rev-vdW-DF2 run on Al3As2Sb in Imm2 finished: bulk modulus B = 60 GPa
GFN1-xTB (tight binding) run on CaF2-type CoSi2 finished: bulk modulus B = 174 GPa; vs experiment: CoSi2 (Fm-3m): bulk modulus = 158 GPa (298 K, 660 Å film on Si(100), from fitted C11 and C12, Brillouin scattering)
PBEsol run on CdHgSe2 in Pmn21 finished: bulk modulus B = 52 GPa
PET-OMAD-S (machine-learned potential) run on Sc3AlN4 in P-6m2 finished: bulk modulus B = 171 GPa
PBEsol run on PtSi in P63mc finished: bulk modulus B = 107 GPa
SevenNet-l3i5 (machine-learned potential) run on WPt2Te6 in C2/m finished: bulk modulus B = 18 GPa
PBE run on HfZrO4 in I-4m2 finished: bulk modulus B = 181 GPa
PBE run on Al3N2As in P3m1 finished: bulk modulus B = 114 GPa
SevenNet-0 (machine-learned potential) run on Ta2AgCu3 in P3m1 finished: bulk modulus B = 132 GPa
SevenNet-l3i5 (machine-learned potential) run on GeZrO3 in Pm-3m finished: bulk modulus B = 153 GPa
PBE+D3(BJ) run on InGaS2 in P63mc, on the lattice of InGaSe2 finished: bulk modulus B = 11 GPa
PBE run on CdHgSSe in P3m1 finished: bulk modulus B = 47 GPa